Calculated properties

1. LuOF (space group R-3m): HSE06 hybrid DFT unit cell dimension a 3.734 Å, c lattice constant 18.68 Å, theoretical density 9.274 g cm⁻³, average nearest-neighbor distance 2.281 Å, average distance from F to its 10 nearest neighbors 2.528 Å; vs observed: a = 3.718, c = 18.52 Å (rhombohedral, hexagonal axes)
2. ZnHfN2 (space group I-42d), (001)-plane biaxial strain: +2.4%, cell clamped out of plane: GW (G0W0 from HSE06) calculated direct band gap 3.992 eV